Simulation summary

When a neutral Se monovacancy (site 2 of 2) in Pt$_{3}$SSe$_{2}$Te$_{3}$ (space group No. 8) (relative to the pure elements, supercell of 27 atoms) is calculated with rVV10, the E$_{form}$ is 1.61 eV.